DFT results

Task: estimate the PW91 result for MgCdO2 in P-4m2 (remark: doubtful: it includes the strain energy of another functional's geometry).
Answer: CdO–MgO mixing energy (F-43m endmembers as reference) 4.279 meV/atom